Crystal & Symmetry & Case & Theory & Remark & Result \\
\hline
the gas-phase dissociation SiH(SH)⁺ → Si(SH) + H⁺ & - & - & ωB97M-V//ωB97X-D3(BJ) & not checked against measurements & D(0 K) 7.86 eV \\
4H-SiC & P63mc & interstitial B, 4H polytype, charge +3 & r2SCAN & - & d(B–C) to the closest C atom 1.73 angstrom; spring constant for stretching between boron and the closest carbon atom 2.4 eV/Å²; distance from B to each of its 2nd to 4th closest C neighbours 1.75 angstrom; radial force constant k$_r$ between B and each of the 2nd to 4th closest neighbouring C atoms 1.6 eV/Å²; distance between B and its 6 nearest Si neighbours 2.31 angstrom; k$_{stretch}$(B–Si) for the 6 nearest Si atoms 5.4 eV/Å² \\
amorphous InGaZnO4 of low density (5.24 g/cm³) & - & Ga atom (bonded to 4 O; 3.46 Å from the defect) at an O vacancy holding two H (charge +2; as one H on metal and a hydroxyl; the missing O was bonded to 2 In and 2 Zn; nearest metals Zn at 1.9 Å, Zn at 2.0 Å, In at 2.3 Å, In at 2.7 Å and Ga at 3.5 Å) & r2SCAN & such values missed their lab check; a learned potential made the glass & ⁷¹Ga quadrupolar coupling constant C_Q 16.6 MHz; electric field gradient asymmetry parameter 0.12 \\
Cd_Sn point defect in suspended monolayer 1T-SnS$_2$ & - & - & r2SCAN+rVV10 & one charge is never the lowest in HSE06 (negative U); such values missed their lab check & acceptor level (0/-1) above E$_v$ 1.07 eV; acceptor level (0/-1) below E$_c$ 0.88 eV; charge-state transition energy E(0/-1) on the absolute vacuum scale -6.04 eV; double acceptor level (-1/-2) above E$_v$ 1.69 eV; double acceptor level (-1/-2) below E$_c$ 0.26 eV; charge-state transition energy E(-1/-2) on the absolute vacuum scale -5.42 eV \\
InP (space group F-43m) doped with 7.3×10²⁰ cm⁻³ Te occupying 3.7% of the P sublattice & - & neutral dopant repeated periodically, cell clamped at the dopant-free r2SCAN+rVV10 lattice, SO coupling ignored & LAK on r2SCAN geometries & not checked against measurements & M$_{rms}$·V$_{cell}$ for dopant scattering of electrons (q = 0.62 Å⁻¹, states 0.83 eV from E$_c$) 32 eV Å³ \\
tetragonal (P42/nmc) Hf0.5Zr0.5O2 with Yb on 12.5% of the cation sites and compensating vacancies on 3.12% of the O sites & - & stress-free, one quasi-random Hf14Zr14Yb4O62 cell & HSE06 on r2SCAN+rVV10 geometries & the same calculation in r2SCAN+rVV10 missed its lab check & ΔE relative to the polar Pca2_1 phase -10.2 meV per formula unit \\
gaseous Ir(Me-amd)(CO)2 & - & Me-amd: N,N'-dimethylacetamidinate & PBE0-D3(BJ) & - & shortest Ir-N distance from center to ligand 2.069 angstrom; longest center-to-ligand Ir-N distance 2.072 angstrom; Ir–C(ligand) bond length at the Ir centre 1.841 angstrom; IAO atomic charge at the Ir centre 0.49 e; partial atomic charge of the central Ir by Bader partitioning 0.75 e \\
tungsten & Im$\bar{3}$m, No. 229 & substitutional ruthenium impurity (Ru$_\text{W}$) & RPBE + defect scattering theory & - & specific residual resistivity (dilute limit) 5.30 μΩ cm per at.% \\
gas-phase reaction Si2Cl6 + HF → SiFCl3 + SiHCl3 & - & - & transition-state theory on ωB97M-V//PBE0-D3(BJ) & not checked against measurements; the barrier from the reactants' complex may be much higher & log10 of the rate per molecule in s⁻¹ at a co-reactant partial pressure of 100 Pa and 200 °C -16.0; log10 of the rate per molecule in s⁻¹ at a co-reactant partial pressure of 100 Pa and 300 °C -12.6; log10 of the rate per molecule in s⁻¹ at a co-reactant partial pressure of 100 Pa and 400 °C -10.2 \\
anatase TiO$_2$:Y,Ta (1 Y and 1 Ta at Ti sites, 8-formula-unit cell) & - & lowest-energy configuration found, zero stress, space group P1, axes of the ideal anatase cell with a ≤ b & LDA & not checked against measurements; includes local shifts around the defects & average polar shift of Ti in the a direction 0.012 angstrom; average polar shift of Ti in the b direction 0.002 angstrom; average c-axis polar displacement of titanium atoms 0.058 angstrom \\
transfer of the cyclo-CCHCHCHCH ligand from the Co adatom of Co(cyclo-CCHCHCHCH)* to the Co(0001) surface & - & - & rev-vdW-DF2 & the saddle has no imaginary mode on a rigid slab & length of the breaking Co-C bond in the transition state 3.24 angstrom; net atomic Bader charges summed over the adsorbate in the transition state -0.61 e; ZPE difference between transition state and initial state -0.03 eV \\
B3 aluminum phosphide & - & aluminum-site beryllium (Be$_\text{Al}$), q = -1 & HSE06 & - & Be self-force constant (same in all directions) 7.4 eV/Å² \\
[Co(CH$_2$N$_5$)(H$_2$O)$_5$]⁺ cation in water & - & octahedral, quartet, ligand bound by 1 ring N; ligand, in any protonation state: 5-aminotetrazolate & ωB97M-V/SMD//B3LYP-D4 with no outer waters & - & intrinsic atomic orbital partial charge on cobalt 1.41 e; intrinsic atomic orbital charge on the 5-aminotetrazolate ligand -0.75 e; average intrinsic atomic orbital (IAO) charge per coordinated water molecule 0.07 e; most positive IAO partial charge among the hydrogen atoms 0.435 e; Co spin population 2.79 \\
AgMo$_6$Te$_6$ & C2/m, No. 12 & r²SCAN geometry, b < c < a setting & HSE06 + Boltzmann transport with a constant mean free path & the same calculation in r2SCAN missed its lab check; without dispersion, so weakly bound layers or chains may lie too far apart; the mean Hall coefficient's sign depends on the scattering that is assumed; so anisotropic that a polycrystal's value can lie far from the mean & directional mean of the ordinary Hall coefficient for ω$_{cτ}$ ≪ 1 at 295 K (R$_H$ < 0 for electrons) 12.2 ×10⁻¹⁰ m³/C \\
NiSi & Pnma & free-standing 1.28 nm diameter [010] nanowire, 36 atoms per repeat, as Ni18Si18 & PBEsol on rescaled r2SCAN geometries & not checked against measurements & excess energy with respect to bulk at 0 K 0.533 eV/atom; excess energy per unit nominal surface area at 0 K 2.30 J/m² \\
In-Ga-Zn oxide (amorphous, 1:2:1 metal atomic ratio) & - & Ga atom (neighbours O at 1.81, 1.85 and 1.97 Å; nearest metal Ga at 2.87 Å; 1.75 Å from the defect) with the most spin in its sphere at an O vacancy (charge +1; the missing O was bonded to 1 In and 2 Ga; nearest metals Ga at 1.7 Å, In at 2.0 Å, Ga at 2.4 Å, Zn at 2.7 Å and Ga at 3.6 Å) & r2SCAN & a learned potential made the glass; this form is never the stable one in HSE06 & s-channel spin population in the atom's projector augmented-wave sphere 0.079 electrons; atomic p spin population (PAW sphere) 0.092 electrons; n$_d$↑ − n$_d$↓ in the atom's PAW sphere 0.008 electrons \\
gas-phase reaction CuCl(C2Me2) → CuCl + butyne & - & C2Me2: 2-butyne, butyne: 2-butyne & a collision-limit estimate on ωB97M(2)//PBE0-D3(BJ) & not checked against measurements & upper limit of log10 k∞ (k∞ in s⁻¹) at 200 °C -4.0; upper limit of log10 k∞ (k∞ in s⁻¹) at 300 °C -0.3; upper limit of log10 k∞ (k∞ in s⁻¹) at 400 °C 2.2 \\
HfO$_2$ on gallium-terminated (001) GaAs & - & model's 50 O atoms bonded to three Hf in the amorphous HfO2 in a stack & PBEsol on HSE06 geometries & atoms' shifts narrowly missed their lab check; one small model of the interface & average initial-state oxygen 1s core-level binding energy shift with respect to the mean line position within the amorphous HfO$_2$ -0.06 eV; minimum O 1s binding energy shift without final-state screening, measured from the average line inside the amorphous HfO$_2$ -0.58 eV; highest initial-state O 1s CLS from the average line in the interior of the amorphous HfO$_2$ 0.39 eV \\
an adlayer of atomic F on Si-terminated tetragonal WSi2(112) & - & 1.24 nm² cell & RPBE//rev-vdW-DF2 & not checked against measurements; the surface itself rearranges & E$_f$ per adsorbate at 7.2 nm⁻² (average, referenced to F$_2$(g)) -3.87 eV; E$_f$ per adsorbate at 9.6 nm⁻² (average, referenced to F$_2$(g)) -3.72 eV; E$_f$ per adsorbate at 12.1 nm⁻² (average, referenced to F$_2$(g)) -3.61 eV; E$_f$ per adsorbate at 14.5 nm⁻² (average, referenced to F$_2$(g)) -3.51 eV; E$_f$ per adsorbate at 16.9 nm⁻² (average, referenced to F$_2$(g)) -3.45 eV \\
bare Ru(0001) slab & - & Si atom (in Cl2Si; bonded to 2 Cl, and to 3 Ru of the surface) of reacted Si2Cl6 (split into ClSi (on Ru), 3 × Cl (on Ru) and Cl2Si (on Ru)), areal coverage of 0.99 per square nanometer & r2SCAN on r2SCAN+rVV10 geometries & other products may be lower & ground-state q$_{Bader}$(Si) 1.72 e; q$_{Bader}$(Si) with the core hole (hole charge included) 0.81 e; number of electrons gained by the adsorbate on core-hole formation from Bader analysis, which overestimates the charge transfer 1.49 \\
the reaction CF3C(O)CO* → CC(CF3)O* + O* on Rh(211) & - & - & rev-vdW-DF2 & not checked against measurements & energy change of the surface reaction, each species adsorbed on its own -0.50 eV \\
methylated amorphous SiO2 (a model of SiOCH), with 2.8 Si-CH3 and 1.4 OH per nm², carrying the product of O-H* + Ru(PhEt)(Et-chd) → O-Ru(PhEt)(Et-chd·H)* & - & reaction Ru(PhEt)(Et-chd·H)* + H2 → RuH(PhEt)(Et-chd·H)* + H* (with that H on an atom that held the fragment), 1.45 nm² of surface per supercell & optB88-vdW//r2SCAN+rVV10 & not checked against measurements; a lower path may exist; one patch of a glass that a learned potential made; the slab may have a lower form & E$_{TS}$ − E$_{IS}$, with the adsorbed state as initial state (IS) 1.15 eV; ΔE‡ relative to the separated reactants 1.07 eV \\
Pt$_2$Al$_3$ & P$\bar{3}$m1, No. 164 & Pt excess of 0.2 at.% & RPBE + transition-state theory with r2SCAN vibrations & the same calculation in r2SCAN missed its lab check on diffusion in compounds; a lower path may exist & activation energy for net-transport (non-tracer) diffusion of Al along the c axis at 300 °C 1.68 eV; log10 of the mass-transport (non-tracer) diffusion coefficient of Al along the c axis in cm²/s at 100 °C -25.9; log10 of the mass-transport (non-tracer) diffusion coefficient of Al along the c axis in cm²/s at 300 °C -18.0; log10 of the mass-transport (non-tracer) diffusion coefficient of Al along the c axis in cm²/s at 400 °C -15.8 \\
SiHCl$_3$ on clean Si(100)-p(2×2) with buckled dimers & - & associative (non-dissociative) adsorption at 0.85 nm⁻² & r2SCAN+rVV10 & at best metastable, as a reacted form is lower in r2SCAN+rVV10 & minimum non-bonding separation of adsorbate Cl from surface Si 3.01 angstrom; maximum change in Si–Cl bond length upon adsorption 0.027 angstrom; maximum change in Si–H bond length upon adsorption -0.002 angstrom \\
intact N$_2$ molecule in the interstitial space of amorphous In–Ga–Zn oxide (In/Ga/Zn = 2/1/3) & - & at a site beside a void where it rests at charge 0 as an N2 molecule, with N bonded to In at 2.60 Å, and N bonded to Zn at 2.42 Å, Fermi level at the conduction band minimum, against N2 gas & r2SCAN & a learned potential made the glass; not checked against measurements; without dispersion; one site in one model; includes a lasting rearrangement of the glass & defect formation energy E^f[X^q] for q = 0 2.36 eV \\
interstitial F in amorphous In-Ga oxide (In:Ga = 1:5) & - & Fermi level at the conduction band minimum, against ½F2 & HSE06 (relaxed in HSE06) & a learned potential made the glass; not checked against measurements & standard deviation of the formation energy over sites, charge state -1 0.25 eV \\
added Ir atom in a-HfSiO$_4$ & - & 0 charge state, average over supercells & r2SCAN & a learned potential made the glass & Bader charge of Ir at the migration saddle point 0.08 e; total magnetisation at the diffusion saddle point 1 μB; distance from Ir to its nearest atom at the transition state of migration 2.09 angstrom; deformation energy of the glass at the diffusion transition state 1.71 eV \\
H_i in a-In-Zn-O (In:Zn = 1:5) & - & site mean, E$_F$ set to the CBM, μ = ½E(H$_2$) & HSE06 & a learned potential made the glass; not checked against measurements; some of its traps are shallow in r2SCAN, and may ionise in a larger cell & defect formation energy E^f[X^q] for q = -1 0.84 eV \\
fluorinated m-HfO$_2$($\bar{1}$11), F areal density 18.3 × 10¹⁴ cm⁻² & - & ligand transfer F* + Ga(CH3)3 → CH3* + GaF(CH3)2, which hands CH3 to a top Hf atom (originally bonded to 5 F and 3 O), periodic surface cell, 1.31 nm² in area & rev-vdW-DF2//r2SCAN+rVV10 & r2SCAN+rVV10 missed its lab check on barriers; a lower path may exist; the starting site has a lower form; the surface is metastable, as it has a lower form & forward activation barrier starting from the adsorbed reactant 0.65 eV; saddle-point energy relative to the separated reactants 0.23 eV; reverse activation energy from the adsorbed products 0.08 eV; overall barrier including desorption (largest rise from any state to a later one) 1.38 eV \\
KNbO$_3$ crystallized in a perovskite lattice & - & (001)-oriented film under +2% biaxial strain, Amm2 phase, pseudocubic axes with a ≤ b & PBEsol on r2SCAN+rVV10 geometries & not checked against measurements & avg. K Born effective charge (BEC, aa component) 1.19 e; mean K BEC along b 1.19 e; average c-axis Born charge of potassium 1.15 e; avg. Nb Born effective charge (BEC, aa component) 6.91 e; mean Nb BEC along b 6.91 e; average c-axis Born charge of niobium 8.67 e \\
bare Mo(110) & - & surface Mo atom (bonded to 10 Mo, and to In of the adsorbate; 0.1 Å below the adsorbate-free surface's top heavy atom; one of 2 alike) beside the adsorbed product of the step InMe3 → InMe2* + Me*, coverage 0.89 per nm² & r2SCAN on r2SCAN+rVV10 geometries & the product may have lower forms & ground-state q$_{Bader}$(Mo) -0.10 e; q$_{Bader}$(Mo) with the core hole (hole charge included) -0.56 e; spread of the Mo 3d5/2 initial-state shifts across like atoms (highest minus lowest) 0.27 eV \\
clean Si$_{0.75}$Ge$_{0.25}$(001) surface with (2×1) periodicity & - & reaction AsH3(g) → AsH2* + H* (dissociative adsorption) at the two atoms of one dimer (bare Si and bare Si), slab model with a 2.41 nm² lateral cell & transition-state theory on r2SCAN+rVV10 & this method missed its lab check on barriers; one random arrangement of the alloy & base-10 logarithm of the per-site rate (s⁻¹, per free site) of barrier crossing from the gas at 1 Torr and 600 °C 4.3; base-10 logarithm of the per-site rate (s⁻¹, per free site) of barrier crossing from the gas at 1 Torr and 800 °C 4.1; base-10 logarithm of the per-site rate (s⁻¹, per free site) of barrier crossing from the gas at 1 Torr and 1000 °C 3.9; log₁₀ of the first-order rate constant for reaction from the adsorbed state, in s⁻¹, at 400 °C 8.5; log₁₀ of the first-order rate constant for reaction from the adsorbed state, in s⁻¹, at 600 °C 9.4; log₁₀ of the first-order rate constant for reaction from the adsorbed state, in s⁻¹, at 800 °C 10.0 \\